[r2SCAN meta-GGA] Ba2In5Ga3 [#115]: formation energy = -0.49 eV per atom
[r2SCAN meta-GGA] Ni3Zn2 [#166]: formation energy = -0.12 eV per atom
[r2SCAN meta-GGA] LaMg2PtGe [#107]: formation energy = -0.84 eV per atom
[r2SCAN+U] Cu3(PO4)2 [P21/c]: formation energy = -1.74 eV per atom [experiment: Cu3(PO4)2 (P-1): formation enthalpy = -2231.4 kJ/mol (298 K)]
[r2SCAN meta-GGA] AuAs3 [#25]: formation energy = 0.09 eV per atom
[r2SCAN meta-GGA] CrAl [P4/nmm]: formation energy = -0.09 eV per atom
[r2SCAN meta-GGA] CsBi4F13 [I-4]: formation energy = -2.67 eV per atom
[r2SCAN+rVV10] C16H17N [#4]: formation energy = -0.01 eV per atom
[r2SCAN+rVV10] C6H4Br2S3 [#14]: formation energy = 0.11 eV per atom
[r2SCAN meta-GGA] Hf2Mn [C2/m]: formation energy = -0.01 eV per atom
[r2SCAN+rVV10] C29H20CoN2O3P [C2]: formation energy = -0.03 eV per atom
[r2SCAN meta-GGA] Pt2AuZn8 [#71]: formation energy = -0.34 eV per atom
[r2SCAN+rVV10] KInPaCl6 [#163]: formation energy = -2.00 eV per atom
[r2SCAN meta-GGA] LiAu4Al [#12]: formation energy = -0.38 eV per atom
[r2SCAN meta-GGA] La3PdO6 [R-3]: formation energy = -2.85 eV per atom
[r2SCAN meta-GGA] Y4NiSn8 [#25]: formation energy = -0.62 eV per atom